First-principles data

Q: What does PBEsol+DMFT give for the V-Cd compound VCd3 [Pm-3m] ([110] axis strained uniaxially by -1%) (remark: not the ground state)?
A: The largest lasting magnetic moment of any d shell in the paramagnetic regime is 3.854 Bohr magnetons and the largest instantaneous d-shell moment m_inst is 4.000 Bohr magnetons.